Computed values

When the asymmetric 50.1° grain boundary (2 -3 0)/(-2 8 -7) (Σ39) in fluorite CoSi2 is calculated with r2SCAN + Landauer transport (remark: this method missed its lab check on pure metals' clean boundaries; a lower structure may exist), the specific resistance (resistance × area) is 2.05 fΩ m², the average probability that an electron coming from the (2 -3 0) grain is reflected is 62.1 %, the average probability that an electron coming from the (-2 8 -7) grain is reflected is 62.3 % and the areal Landauer conductance is 0.3042 ×10¹⁵ S/m².

When a cobalt interstitial in GaN (μ<sub>tot</sub>(q = +2) = 3 μB, μ<sub>tot</sub>(q = +1) = 2 μB) is calculated with hybrid DFT (HSE06) (remark: such barriers missed their lab check, and real ones can be far lower), the height of the crossing point above the initial-state minimum in the configuration coordinate diagram, electron capture at q = +2 is 1.01 eV, the Marcus barrier for conduction-band electron capture by the +2 charge state is 0.91 eV, the E<sub>b</sub>,p (classical, CC diagram, q = +1 before capture) is 0.11 eV and the activation barrier for capture of a hole at charge +1, Marcus model is 0.11 eV.